Compound; Space group; System; measured; Theory; Result
Na3CrH6; C2/m; -0.5% equibiaxial strain in (001); -; LDA; maximum atom-resolved spin moment 2.866 Bohr magnetons
hexagonal CrSi2; -; +0.75% equibiaxial strain in (0001); unstrained CrSi2 (P6222): band gap = 0.3 eV (300 K); HSE06; calculated bandgap energy 1.4 eV
C28H32HgO9; C2; -; -; r²SCAN+D3(BJ); CBM effective mass 3.54 m_0
SrAlO3; Pm-3m; -; -; PBEsol; electronic density of states near the Fermi level (within about 0.2 eV) 0.767 states/eV per atom